Computed values

Task: estimate the r2SCAN+D3(BJ) result for AgF2H (P63/mmc) (+4.5% shear strain between [1-100] and [0001]).
Answer: lowest optical phonon frequency at Γ (imaginary shown as negative) 12.84 1/cm, ⟨ε∞⟩ 2.321 and long-wavelength index of refraction (isotropic average) 1.523